Simulation summary

According to DFT (r2SCAN), ZrNb3Fe8 in #160 has a plasma frequency of 3.13 eV, an rms band velocity at the Fermi level of 2.41 ×10⁵ m/s, a bulk resistivity × electron mean free path of 14.1 ×10⁻¹⁶ Ω m², an ω_p,min of 2.85 eV, a maximum plasma energy ħω_p of 3.26 eV and a ρλ product along the best axis of 12.8 ×10⁻¹⁶ Ω m².

According to r2SCAN+rVV10, CuScGeTe3 in #63 has a plasma frequency of 1.41 eV, an rms band velocity at the Fermi level of 4.03 ×10⁵ m/s, a bulk resistivity × electron mean free path of 105 ×10⁻¹⁶ Ω m², an ω_p,min of 1.19 eV, a maximum plasma energy ħω_p of 1.66 eV and a ρλ product along the best axis of 68.0 ×10⁻¹⁶ Ω m².